Relaxed structures from a DFT study of the aqueous cleavage of the Y-O bond of Y(OH)F(H2O)-OY(OH)2(H2O) (a cluster model of Y2O3) by H3PO4; 3 further explicit waters

They can include metastable forms and fragments. Learned potentials proposed many of the starting structures.

An intermediate (1 F, 16 H, 13 O, 1 P and 2 Y atoms, singlet), relaxed in B3LYP-D4 in a continuum of water:
33
pbc="F F F"
O 1.338 -4.152 1.326
Y 0.669 -2.497 0.148
O 2.732 -1.302 -0.198
O 0.118 -1.15 -1.8
O 0.37 -0.966 1.781
Y -0.856 0.904 1.522
O -2.37 2.639 0.833
O -2.466 -0.586 0.728
F -1.177 1.407 3.547
O -0.033 1.219 -0.707
P 1.26 1.963 -0.284
O 1.081 2.151 1.237
O 1.272 3.404 -0.989
O 2.539 1.288 -0.706
O -1.531 -2.85 0.083
O 1.449 -3.825 -1.739
O -1.043 4.703 -0.388
H 1.677 -5.047 1.205
H 3.332 -1.676 -0.862
H -0.738 -1.359 -2.202
H 0.042 -0.206 -1.466
H -1.943 3.418 0.396
H -0.904 5.461 0.204
H -3.1 -0.294 0.057
H 2.675 -0.318 -0.399
H -2.137 -1.538 0.451
H 1.152 -3.595 -2.633
H -1.903 -3.545 0.643
H -2.991 3.001 1.483
H 1.413 -4.794 -1.69
H 1.121 -0.858 2.383
H 0.452 3.929 -0.797
H -1.498 5.07 -1.164

An intermediate (1 F, 16 H, 13 O, 1 P and 2 Y atoms, singlet), relaxed in B3LYP-D4 in a continuum of water:
33
pbc="F F F"
O -2.871 0.151 2.907
Y -1.048 -0.678 1.514
O -2.3 0.865 0.154
O -2.173 -2.09 -0.081
O 0.788 -1.451 0.426
Y 2.257 -0.195 -0.719
O 0.291 1.027 2.082
O -0.991 -2.18 3.057
F 3.82 -1.576 -1.028
O -1.045 1.08 -2.128
P -0.555 -0.209 -2.792
O 0.945 -0.419 -2.511
O -1.403 -1.426 -2.501
O -0.692 -0.017 -4.402
O 3.677 1.459 -1.76
O 2.765 0.564 1.501
O 0.917 1.802 -0.423
H -2.867 -0.037 3.859
H -1.889 0.95 -0.762
H -1.889 -1.854 -1.02
H -2.011 -3.04 0.016
H 3.175 -0.101 2.076
H 0.554 1.71 0.5
H -0.194 0.746 -4.739
H -3.193 1.062 2.817
H -1.629 -2.352 3.761
H 1.844 0.759 1.896
H 3.511 2.406 -1.629
H 0.049 1.652 2.779
H -3.233 0.645 0.011
H 0.598 -2.292 -0.016
H 4.641 1.36 -1.805
H 0.149 1.678 -1.04

The products' complex (1 F, 16 H, 13 O, 1 P and 2 Y atoms, singlet), relaxed in B3LYP-D4 in a continuum of water:
33
pbc="F F F"
O -0.323 -0.426 -4.297
Y 0.076 -0.811 -2.252
O 0.841 -1.937 -0.262
O -0.74 1.42 3.847
O -1.29 0.967 -1.462
Y 0.215 1.498 1.644
O 1.193 -2.784 -3.057
O -1.853 -1.992 -1.546
F -0.07 2.876 0.047
O -1.93 0.703 1.122
P -1.749 -0.703 1.808
O -0.168 -0.771 1.871
O -2.299 -0.65 3.235
O -2.332 -1.835 0.974
O 1.58 3 2.895
O 2.192 0.918 0.604
O 1.855 0.441 -1.834
H -0.197 -0.644 -5.227
H 0.488 -1.51 0.58
H 1.299 -3.561 -2.485
H -1.21 2.206 4.166
H 0.996 -3.127 -3.942
H -2.059 -1.926 -0.548
H -2.68 -1.793 -2.009
H 1.803 -1.976 -0.156
H -1.7 0.745 -0.579
H -1.416 0.673 3.818
H 1.235 3.448 3.684
H 2.132 3.653 2.434
H 2.717 0.196 0.98
H 2.092 0.721 -0.429
H -0.789 1.782 -1.237
H 2.092 1.197 -2.388

The products' complex (1 F, 16 H, 13 O, 1 P and 2 Y atoms, singlet), relaxed in B3LYP-D4 in a continuum of water:
33
pbc="F F F"
O 2.307 1.865 -2.897
Y 1.133 0.555 -1.741
O 2.15 -1.178 -3.048
O 2.209 0.363 0.213
O 0.005 -1.477 -1.055
Y -0.837 -0.141 2.484
O 0.912 1.464 2.22
O 0.966 -1.421 1.572
F -1.555 0.827 4.198
O -2.581 -1.108 1.401
P -2.841 -0.006 0.312
O -1.769 1.069 0.769
O -2.462 -0.558 -1.08
O -4.247 0.548 0.351
O -0.069 2.308 -0.696
O -0.797 -2.107 3.887
O -0.959 0.527 -2.93
H 2.92 2.159 -3.578
H 1.711 -2.037 -3.163
H 1.48 1.189 1.432
H 3.17 0.465 0.251
H 0.621 2.372 2.041
H 1.62 -0.813 1.074
H 1.474 -2.073 2.077
H 2.593 -0.984 -3.889
H 0.257 -1.723 -0.143
H -0.643 -2.963 3.454
H -0.52 2.917 -1.299
H -0.798 1.872 -0.132
H -1.549 -2.25 4.485
H -1.662 0.219 -2.276
H -0.976 -1.259 -1.016
H -1.262 1.379 -3.279

The reactants' complex (1 F, 16 H, 13 O, 1 P and 2 Y atoms, singlet), relaxed in B3LYP-D4 in a continuum of water:
33
pbc="F F F"
O 0.668 3.734 -1.599
Y 0.558 1.77 -0.794
O 2.211 2.466 0.811
O 0.158 -2.244 2.128
O -0.671 1.633 1.11
Y -0.356 0.008 2.602
O 1.807 0.475 2.452
O -1.658 1.343 -1.587
F -0.999 0.437 4.542
O -0.303 -1.619 -2.822
P -0.863 -2.09 -1.49
O -1.976 -1.185 -0.953
O -1.637 -3.504 -1.732
O 0.243 -2.351 -0.462
O 1.778 -0.182 -0.165
O -2.358 -0.788 1.586
O 1.013 0.643 -2.846
H 1.304 4.452 -1.7
H 2.061 3.343 1.193
H 1.026 -2.554 2.428
H 0.151 -2.364 1.121
H -1.049 -4.204 -2.06
H 0.519 -0.241 -2.876
H -1.783 1.443 -2.543
H 2.482 0.157 3.068
H 2.148 1.803 1.572
H -2.744 -1.588 1.972
H 1.953 -0.124 0.811
H 1.255 -1.021 -0.3
H -2.233 -0.986 0.6
H -1.606 1.84 0.964
H -1.849 0.374 -1.385
H 0.749 1.123 -3.646

A reactant or product on its own (1 F, 5 H, 6 O, 1 P and 1 Y atoms, singlet), relaxed in B3LYP-D4 in a continuum of water:
14
pbc="F F F"
O -2.11 -2.41 -0.869
P -1.34 -1.604 0.113
O 0.106 -2.196 0.356
O -2.114 -1.737 1.521
O -1.181 -0.108 -0.184
Y 0.424 1.385 0.005
O 1.72 -0.249 0.561
O 1.075 2.33 -2.04
F 0.08 2.605 1.643
H 0.834 -1.46 0.488
H -1.713 -1.223 2.242
H 2.266 -0.244 1.36
H 1.286 1.774 -2.808
H 0.667 3.139 -2.39
